First-principles data

Compound & Case & Functional & Remark & Result \\
\hline
a Si dangling bond (backed by three O) near the interface of SiO2 on Si0.5Ge0.5(001) strained to Si & 3.6 Å into the amorphous SiO2 from interface 2, total charge 0, reaction: Si-H + HF → Si-F + H2 & HISS + transition-state theory with a kT/h prefactor & one path at one site in one model; the reactants have a lower arrangement; not checked against measurements & log10 of the zero-point-corrected forward rate per second (at 125 °C) -1.6; log10 of the zero-point-corrected forward rate per second (at 400 °C) 4.5 \\
oxygen vacancy close to the Si(001)–SiO₂ interface in structural model 3 & 0.1 Å into the amorphous SiO2 from interface 1, total charge 0, reaction: Si-Si + NH3 → Si-NH2 + H-Si & HSE06 + transition-state theory with a kT/h prefactor & one path at one site in one model; the bonds that change differ from those named; may include a change elsewhere in the stack; not checked against measurements & log10 of the zero-point-corrected forward rate per second (at 125 °C) -7.6; log10 of the zero-point-corrected forward rate per second (at 400 °C) 1.0; log10 of the zero-point-corrected reverse rate per second (at 125 °C) -13.8; log10 of the zero-point-corrected reverse rate per second (at 400 °C) -2.7 \\
a regular O atom near the interface of SiO2 on the polar faces of 4H-SiC & 0.9 Å into the amorphous SiO2 from interface 1, the Si face, (0001), of 4H-SiC against SiO2, total charge +1, reaction: H in a bond of the channel → H on the interface's O & HSE06 + transition-state theory with a kT/h prefactor & one path at one site in one model; the reactants have a lower arrangement; not checked against measurements & log10 of the zero-point-corrected forward rate per second (at 125 °C) 8.8; log10 of the zero-point-corrected forward rate per second (at 400 °C) 10.7 \\